{"formula": "reaction Ti(cyclo[CCHCHCHCH])* → Ti* + cyclo[CCHCHCHCH]* on Si-terminated C54-TiSi2(111)", "xc": "harmonic transition-state theory on r2SCAN+rVV10//rev-vdW-DF2", "remark": "the same calculation in rev-vdW-DF2 missed its lab check on barriers", "log10 of the forward rate constant in s⁻¹ (200 °C)": -11.5, "log10 of the forward rate constant in s⁻¹ (300 °C)": -7.0, "log10 of the forward rate constant in s⁻¹ (400 °C)": -3.9}
{"formula": "amorphous InGaZnO4 of low density (4.75 g/cm³)", "case": "O atom (neighbours In at 2.09 Å (which has 4 O), In at 2.10 Å (5 O), In at 2.14 Å (5 O); 2.46 Å from the defect) at an O vacancy holding one H (charge +1; as H on metal; the missing O was bonded to 3 In; nearest metals In at 1.9 Å, In at 2.1 Å, In at 2.1 Å, Zn at 3.2 Å and Zn at 3.4 Å)", "xc": "LAK ΔSCF on r2SCAN geometries", "remark": "not checked against measurements; a learned potential made the glass; without the cell's charged background, about 0.2 eV higher per unit of positive charge", "core-level O 1s binding-energy shift (relative to its element's mean in the defect-free film) [eV]": -0.32}
{"formula": "bond-breaking step that turns adsorbed CHNCHC into adsorbed CCHNC plus hydrogen adatom on Co/Si-terminated CoSi(100)", "xc": "harmonic transition-state theory on r2SCAN+rVV10//rev-vdW-DF2", "remark": "the same calculation in rev-vdW-DF2 missed its lab check on barriers; the slab's lower magnetic state isn't used", "log10 of the forward rate constant in s⁻¹ (200 °C)": 3.1, "log10 of the forward rate constant in s⁻¹ (300 °C)": 5.0, "log10 of the forward rate constant in s⁻¹ (400 °C)": 6.4, "log10 of the backward rate constant in s⁻¹ (300 °C, per site at unit coverages)": 8.8}
{"formula": "the reaction CH3CH2CH2CH2* → CH3CH2CH2CH* + H* on Si-terminated Mo3Si(110)", "xc": "harmonic transition-state theory on RPBE//rev-vdW-DF2", "log10 of the forward rate constant in s⁻¹ (200 °C)": 4.2, "log10 of the forward rate constant in s⁻¹ (300 °C)": 5.8, "log10 of the forward rate constant in s⁻¹ (400 °C)": 7.0, "log10 of the backward rate constant in s⁻¹ (300 °C, per site at unit coverages)": 12.9}
{"formula": "CO on Mo(111)", "case": "supercell area of 1.2 nm²", "xc": "RPBE//rev-vdW-DF2", "remark": "lies above a mixture of thinner and denser layers in rev-vdW-DF2", "mean adsorption energy per adsorbate (negative if bound) (17.5 per nm²) [eV]": -0.41}
{"formula": "protolytic cleavage of a ligand from WCl5 by (CH3)2NNH2 yielding W(CH3N(CH3)NH)Cl4 and HCl in the gas phase", "xc": "ωB97M-V//ωB97X-D3(BJ)", "remark": "this method missed its lab check on activation energies; strong spin-orbit coupling is left out", "activation enthalpy at 298 K (from separated reactants, doublet path) [kJ/mol]": -38.5}
{"formula": "the reaction CH2NH2* → CH2NH* + H* on Ru(0001)", "xc": "optB88-vdW//rev-vdW-DF2", "remark": "not checked against measurements", "reaction energy (each species adsorbed separately) [eV]": -0.22}
{"formula": "wet-chemical oxidation of the Ge-H bond in a GeH(SiH3)(OH)-H cluster representing SiGe by aqueous HO2⁻", "case": "3 extra explicit H2O, [etchant] = 1 M, multistep oxidation pathway", "xc": "ωB97M-V/SMD//B3LYP-D4", "remark": "this method missed its lab check; no saddle was found, so a constrained structure stands in for it", "electronic energy of the first transition state relative to the separated reactants (Ge-O forms) [kJ/mol]": -28.0}